Formula  Symmetry  Method  Largest on-site spin moment (sphere-integrated) [μB]
FeV₂O₆  C2/c, monoclinic  r²SCAN+U  3.44
VAu8Al2  Cm  DFT (r2SCAN)  2.43
ZnNi₄O₈  R3̄m, rhombohedral  r²SCAN+U  1.68
CaW2O6  P1  r²SCAN+U  0.72